First-principles data

r²SCAN+rVV10 run on CoSi2(111) (bare, Si-Co-Si termination), surface Si atom (bonded to 3 Co and 2 Si, and to O of the adsorbate; 1.4 Å below the adsorbate-free surface's top heavy atom) beside reacted N2O (split into N2 (on Co) and O (on Si)), adsorbed at an areal density of 0.91/nm² (remark: other products may be lower) finished: shortest Si–Co bond length = 2.27 Å, d_max(Si–Co) = 2.35 Å, smallest bonded Si–Si distance = 2.54 Å, Si-Si bond length (max) = 2.61 Å, Si–O bond length to the adsorbate = 1.74 Å